Computed values

Q: What does r2SCAN-L give for InZr3C (No. 221)?
A: The DOS within ~0.2 eV of EF is 0.501 states/eV per atom.

Q: What does GGA-PBEsol give for GaIn4P3Sb2 (No. 160) (remark: without LO-TO splitting)?
A: The ω_max(Γ) is 312 cm^-1.